First-principles data

r2SCAN+rVV10 run on polar Pca2₁ Hf0.5Zr0.5O2 containing Be on 3.12% of cation sites together with compensating O-site vacancies on 1.56% of O sites, stress-free, one quasi-random Zr16Hf15BeO63 cell, uniform polarization reversal with the polar and spacer layers swapping roles finished: average anion displacement during polarization switching, measured against the cations = 0.502 Å, path-averaged effective charge of an anion = -2.01 e
DD-r2SCAN run on monoclinic hafnia in P21/c, No. 14, Nb-on-Hf substitution, net spin 0 μB at charge +1 and 1 μB at charge 0 (remark: such barriers missed their lab check, and real ones can be far lower) finished: classical electron capture barrier at charge +1 from the configuration coordinate diagram = 0.60 eV, Marcus electron-capture barrier, q = +1 = 0.59 eV
r2SCAN+rVV10 run on H-terminated Si(100)-(2×1) with one H per dimer atom, reaction Si-H* + SiH3(NSi2H6) → Si-SiH3* + disilazane (ligand exchange on a hydrogen-ended surface), 1.18 nm² cell finished: outward dipole moment of the cell at the transition state relative to the unreacted surface = 0.75 e Å, net Hirshfeld charge on the reacting H centre at the saddle point = 0.07 e, net Hirshfeld charge on the reacting N centre at the saddle point = -0.23 e, μ_after − μ_before for the surface in this step (per cell, outward component, without any gaseous product) = -0.01 e Å
r2SCAN+rVV10 run on (Al, F) co-substituted perovskite SrTiO3 (1 Al on Ti sites and 1 F on O sites per 8 formula units), lowest arrangement found, stress-free, space group P1, pseudocubic axes a ≤ b ≤ c (remark: this method missed its lab check; the cell is polar, so this may be a frozen ferroelectric's response; its symmetry isn't settled; omits the quantum motion that keeps real SrTiO3 non-polar) finished: ω_soft (E ∥ a) = 88 1/cm, soft-mode frequency along the b axis = 88 1/cm, c-axis soft-mode frequency = 74 1/cm, soft-mode share of the a-axis lattice permittivity = 0.47, soft-mode fraction of the ionic dielectric constant along b = 0.32, relative weight of the soft mode in the phonon part of the permittivity (E ∥ c) = 0.12
optB88-vdW//r2SCAN+rVV10 run on amorphous SiO2 surface bearing 4.1 OH groups per nm², reaction Ru(cymene)(chd) → Ru(cymene)* + chd (with further changes of bonds; Ru(cymene)(chd) = (1,3-cyclohexadiene)(p-cymene)ruthenium), 1.45 nm² cell (remark: not checked against measurements; one patch of a glass that a learned potential made; other bonds change too; the slab has a lower form) finished: reaction energy including product desorption, relative to the separated reactants = 0.61 eV
a collision-limit estimate on r2SCAN-D4//PBE0-D3(BJ) run on gas-phase reaction Zr(OMe)4 → Zr(OMe)3 + OMe (remark: not checked against measurements) finished: upper limit of log10 k∞ (k∞ in s⁻¹) at 200 °C = -28.9, upper limit of log10 k∞ (k∞ in s⁻¹) at 300 °C = -20.3, upper limit of log10 k∞ (k∞ in s⁻¹) at 400 °C = -14.2
transition-state theory on r2SCAN+rVV10 run on hydrogenated amorphous silicon carbon nitride (SiCN:H) with 39 at.% H (model composition Si36N22C28H54), reaction Si-N + HF → Si-F + H-N of one molecule with one Si-N bond, at one 1.77 Å bond picked as typical, with the attacked Si bonded to 1 N and 3 C, and the leaving N to 3 Si at angles of 113° and 119° to the bond (remark: not checked against measurements; the glass is a bond-switching model; may be several orders of magnitude too high; the highest of 2 saddles; no tunnelling or back reaction) finished: lg k at 25 °C (rate constant k in s⁻¹, reactant molecule already beside the bond) = -12.3, log10 per-bond rate (s⁻¹, equilibrated with 1 bar of gas, 25 °C) = -12.3
scalar-relativistic PBE0 run on two-atom system of uncharged B and Pd in free space, lowest electronic state found, relative to the separate atoms (remark: not checked against measurements) finished: potential energy of interaction with the atoms 1.5 Å apart = -2.498 eV
ωB97X-D3(BJ) run on gaseous AlCl(OH)2⁻, doublet, anion of: chlorodihydroxoaluminium finished: net Hirshfeld charge on the Al atom = 0.14 e, net Hirshfeld charge on the Cl atom = -0.41 e, Hirshfeld charge on each OH ligand = -0.37 e, Hirshfeld spin population ρ_spin(Al) = 0.80, Hirshfeld spin population ρ_spin(Cl) = 0.08, ρ_spin per OH ligand (Hirshfeld) = 0.06
scalar-relativistic r2SCAN run on two-atom system of uncharged Sr and Te in free space, lowest electronic state found, positive if the Te end is positive finished: dipole moment μ at an interatomic distance of 0.3 Å = -1.74 D, dipole moment μ at an interatomic distance of 0.35 Å = -2.74 D, dipole moment μ at an interatomic distance of 0.4 Å = 0.59 D, dipole moment μ at an interatomic distance of 0.45 Å = 0.07 D, dipole moment μ at an interatomic distance of 0.5 Å = -2.98 D, dipole moment μ at an interatomic distance of 0.6 Å = -3.46 D
r2SCAN+rVV10 run on polar Pca2₁ HfO2 containing Fe on 18.8% of cation sites together with compensating O-site vacancies on 4.69% of O sites, stress-free, one quasi-random Hf26Fe6O61 cell, uniform polarization reversal with oxygen crossing the cation planes, through Pbcm (remark: not checked against measurements; an electronic state is unsure) finished: energy barrier for polarization reversal = 165.7 meV per formula unit, energy of the polarization-reversed state with respect to the starting state, for a fixed dopant arrangement = 11.9 meV per formula unit, Psp (half the switching charge along c) = 74.5 μC/cm2
ωB97M-V/SMD//B3LYP-D4 run on breaking of the Ga-P bond in a cluster model of GaP, Ga(OH)2(H2O)-PH2, on reaction with OH⁻ in the aqueous phase, 4 further explicit waters, etchant at 1 mol/L, hydrolysis (remark: this method missed its lab check; the vibrations don't confirm a saddle; the metal has fewer neighbors than in many solids, so may react far more easily than its film; the metal may hold too few waters; ωB97M-V's barriers on metals are below measured ones) finished: Gibbs energy of activation at 25 °C taken as the largest increase from the reactants or any preceding minimum = 91.2 kJ mol⁻¹, log10 k (Eyring, per bond, k in s⁻¹, 25 °C, 1 M etchant) = -3.2
PBEsol ΔSCF on r2SCAN+rVV10 geometries run on clean (-111)-oriented monoclinic ZrO2 surface, surface Zr atom (bonded to 6 O, and to O of the adsorbate; 1.3 Å below the adsorbate-free surface's top heavy atom) beside intact adsorbed MeOH, coverage 0.75 per nm² (remark: its lab check passed, but had no case like this; less sure for a transition metal in a compound) finished: ΔBE(Zr 3d5/2) vs. the substrate peak = 0.04 eV
r2SCAN with semicore states run on amorphous In-Ga-Zn oxide (In:Ga:Zn = 2:2:1), Ga atom (bonded to 4 O at 1.78 to 1.90 Å), defect-free, quenched sample 7 (remark: such values missed their lab check; a learned potential made the glass) finished: nuclear quadrupole coupling constant C_Q of ⁷¹Ga = -21.4 MHz
HSE06 run on alpha-aluminum oxide, Mg-on-Al substitution, charge +1, spin 1, about C1 symmetry, nucleus: Mg with 6 O at 1.94 to 2.36 Å, part of the defect, 2.36 Å from the atom with the most spin (remark: the isotropic part lacks core polarization) finished: ²⁵Mg A-tensor eigenvalue closest to zero = 0.40 MHz, ²⁵Mg principal hyperfine coupling constant of intermediate magnitude = 1.29 MHz, ²⁵Mg principal hyperfine coupling constant of largest magnitude = 1.33 MHz
PBEsol on r2SCAN geometries run on an extra Mo atom in hydrogenated amorphous silicon carbonitride (SiCN:H) with 39% H, charge 0, mean over cells (remark: not checked against measurements; the glass is a bond-switching model; an electronic state is unsure; a saddle is unconfirmed; a lower path may be missing) finished: effective migration barrier over 10 Å, measured from the lowest site = 5.00 eV
CCSD(T)//ωB97X-D3(BJ) run on gas-phase dissociative electron attachment e⁻ + LuMe2 → LuMe + CH3⁻ (remark: not checked against measurements) finished: thermochemical threshold Eth(0 K) = 1.91 eV
r2SCAN run on amorphous In-Ga-Zn-O (In:Ga:Zn = 5:1:6), Zn atom (neighbours O at 1.99, 1.99, 2.07, 2.14 and 2.31 Å; H at 1.80 Å; nearest metal Zn at 2.50 Å; 1.8 Å from the defect) at interstitial H (charge 0; as H on metal; nearest metals Zn at 1.8 Å, Zn at 1.8 Å, Zn at 1.8 Å, In at 2.9 Å and Zn at 3.3 Å) (remark: a learned potential made the glass; the structure isn't a minimum in HSE06; this form is never the stable one in HSE06) finished: Ns↑ − Ns↓ in the atom's PAW sphere = -0.007 electrons, p contribution to the atom's net spin in its projector augmented-wave (PAW) sphere = -0.006 electrons, local d spin magnetization in the PAW sphere = 0.049 electrons
TASK run on tungsten substituting for gallium near the interface of amorphous Al2O3 on amorphous InGa3Zn2O8, 0.6 Å into the amorphous InGa3Zn2O8 from interface 1 (remark: one site in one model; the glass itself may hold the carrier; includes a wider rearrangement of the stack; the same calculation in HSE06 missed its lab check) finished: ε(+3/+1) − E_VBM, a-InGa3Zn2O8 = 2.63 eV
ωB97M-V//ωB97X-D3(BJ) run on gaseous P(NCO)2, name: bis(isocyanato)phosphorus (remark: not checked against measurements) finished: adiabatic ionization energy (AIE) = 7.67 eV
HSE06-D3//r2SCAN+rVV10 run on WF6/Si0.5Ge0.5(100)-p(2×2), bare surface, buckled dimers, coverage 0.82 per nm², intact (remark: the same calculation in r2SCAN+rVV10 missed its lab check; the gap nearly closes, so it's sensitive to the cell and method; one random arrangement of the alloy; at best metastable, as a reacted form is lower in r2SCAN+rVV10) finished: E_ads (negative for stable adsorption) = -1.30 eV
PBE0-D3(BJ)/SMD//B3LYP-D4 run on breaking of the Ti-O bond in a cluster model of TiO2, Ti(OH)2F-OTi(OH)3, on reaction with OH⁻ in the aqueous phase, 3 further explicit waters, etchant at 1 mol/L, hydrolysis (remark: this method missed its lab check; the change with temperature is unreliable; the metal has fewer neighbors than in many solids, so may react far more easily than its film; the metal may hold too few waters; ωB97M-V's barriers on metals are below measured ones; forms with a further bridge, which can be much lower, were left out) finished: log10 k (Eyring, per bond, k in s⁻¹, 80 °C, 1 M etchant) = 5.7
r2SCAN ΔSCF run on alpha-tin monoxide, O-site vacancy, charge +2, atom: O with 4 Sn at 2.16 to 2.42 Å, 2.5 Å from the defect (remark: such values missed their lab check) finished: O 1s XPS chemical shift relative to the defect-free host = 0.38 eV, O 1s BE shift due to initial-state effects, relative to the perfect lattice = 0.54 eV, screening contribution to the O 1s binding-energy shift with respect to the pristine crystal = -0.16 eV
PBE0-D3(BJ)//ωB97X-D3(BJ) run on gas-phase reaction Hf(N(CH3)2)4 + Si(OH)(NH2)3 → Hf(OSi(NH2)3)(N(CH3)2)3 + HN(CH3)2, second reactant: a molecular model of a silanol on nitride; surface modeled: silicon nitride (remark: not checked against measurements; the new group bends back onto the metal, which a surface may not allow) finished: 298 K reaction enthalpy = -90.9 kJ mol⁻¹